Calculated properties

* SrMg (space group Pm-3m): LDA near-Fermi-level density of states (DOS, window half-width ≈ 0.2 eV) 0.891 states/eV per atom, mean carrier speed at the Fermi energy 4.578 10⁵ m/s